Computed values

| Crystal | Symmetry | System | Method | Remark | Result |
|---|---|---|---|---|---|
| triclinic AuAs$_2$OF$_{11}$ | P1 | close dopant pair | HSE06+D3(BJ) | - | DOS near E$_F$ (about ±0.4 eV) 0.000 states/eV per atom |
| gold copper silicide Au$_2$Cu$_8$Si | - | (100)-oriented film, thickness: approx. 13 Å, indexing: ordered cell | HSE06 | - | DOS near E$_F$ (about ±0.2 eV) 0.236 states/eV per atom |
| hexagonal strontium gold silicide SrAuSi | P6$_3$/mmc | neutral silicon-on-gold antisite, 24-atom supercell, elemental reference states | LDA | doubtful: it includes the strain energy of another functional's geometry | E$_{form}$ 0.02 eV |
| rhombohedral silver bismuth telluride AgBiTe$_2$ | R$\bar{3}$m | neutral tellurium-site vacancy, 28-atom supercell | PBEsol | - | DOS near E$_F$ (about ±0.4 eV) 0.259 states/eV per atom |
| rhombohedral intermetallic Nb$_3$Mo$_3$AgAl | R3 | neutral silver-site vacancy, 32-atom supercell | r2SCAN | - | DOS near E$_F$ (about ±0.4 eV) 0.946 states/eV per atom |
| tetragonal intermetallic IrRh$_3$ | I4/mmm | - | MS-B86bl | - | calculated band-gap energy 0.00 eV |
| orthorhombic beryllium zinc selenide BeZnSe$_2$ | Pmc2$_1$ | - | PBEsol | - | ρ 4.938 g/cm^3; mean NN distance 2.280 Å; lattice parameter a 3.782 Å; b-axis length 6.603 Å; c lattice constant 6.257 Å; average nearest-neighbor distance around Se (CN = 4) 2.335 Å |
| Cu8P | I4/mmm | - | HSE06 | doubtful: it includes the strain energy of another functional's geometry | E$_{form}$ 0.00 eV per atom |
| orthorhombic zirconium copper germanide Zr$_2$CuGe$_4$ | Cmcm | - | OFR2 | - | DOS near E$_F$ (about ±0.4 eV) 0.301 states/eV per atom |
| AgCu3Zn4 | P4/mmm | Ga substituting for Cu (site 3 of 3), 1 in 12 | r²SCAN+D3(BJ)-ATM | doubtful: it includes the strain energy of another functional's geometry | substitution energy 0.38 eV |
| TaW4S8Se2 | Cm | - | HISS | - | calculated band-gap energy 0.00 eV |
| tetragonal intermetallic Ba$_5$Au$_2$Ga | I4/mcm | neutral barium-site vacancy (8-fold site), 32-atom supercell | r²SCAN+D4+SOC | - | DOS near E$_F$ (about ±0.4 eV) 0.945 states/eV per atom |
| tetragonal strontium indium aluminum telluride SrInAlTe$_4$ | P4/nbm | - | PBEsol | - | E$_{form}$ -0.77 eV per atom |
| orthorhombic ordered MnAl$_{2.5}$Ga$_{0.5}$ | Cmmm | - | HISS | doubtful | ΔE$_{mix}$ vs. I4/mmm MnAl$_3$ and I4/mmm MnGa$_3$ -0.633 meV/atom |
| rhombohedral InGeBr$_3$ | R$\bar{3}$ | (10$\bar{1}$0)-oriented surface, film thickness 8.4 Å | HSE06 | - | electron affinity (EA) 3.08 eV |
| tetragonal niobium palladium arsenide Nb$_5$Pd$_4$As$_4$ | I4/m | (1 1 0)-oriented surface, film thickness 7.4 Å | r2SCAN | - | DOS near E$_F$ (about ±0.2 eV) 0.433 states/eV per atom |
| tetragonal intermetallic Ca$_2$HfPt$_4$Ga$_3$ | P$\bar{4}$m2 | neutral platinum-site vacancy (site 1 of 3), 30-atom supercell, elemental reference states | r2SCAN | - | E$_{form}$ 2.08 eV |
| orthorhombic intermetallic Ca$_2$RhIr$_3$Sn$_4$ | C222 | arsenic replacing tin (site 2 of 3), 1-in-12 replacement | PBEsol | - | DOS near E$_F$ (about ±0.4 eV) 0.490 states/eV per atom |
| monoclinic calcium magnesium aluminum nitride CaMg$_2$Al$_2$N$_4$ | Cm | neutral magnesium-site vacancy (3-fold site), 27-atom supercell | mTASK | - | total spin magnetic moment of the cell 2 μ_B; maximum atom-resolved spin moment 0.489 μ_B |
| phenacite-type Ge$_3$N$_4$ | - | - | CAM-B3LYP | - | calculated max. energy gap near E$_F$ 6.961 eV; calculated energy gap between occupied and unoccupied states 6.961 eV |
| monoclinic aluminum bismuth sulfide AlBiS$_2$ | P2/c | (0 0 1)-oriented surface, film thickness 11.8 Å | WC | - | DOS near E$_F$ (about ±0.2 eV) 0.158 states/eV per atom |
| tetragonal intermetallic HfNbIn | I4mm | (1 1 0)-oriented surface, film thickness 7.5 Å | HSE06 | doubtful: it includes the strain energy of another functional's geometry | surface energy per unit area 1.87 J m-2 |
| monoclinic CsAuSe$_2$S | C2/c | (0 0 1)-oriented surface, film thickness 7.0 Å | HSE06 | - | VBM depth below vacuum 5.37 eV |
| tetragonal intermetallic MgTiPd | P4/nmm | neutral palladium-on-titanium antisite, 54-atom supercell, elemental reference states | r2SCAN | doubtful | E$_{form}$ 0.52 eV |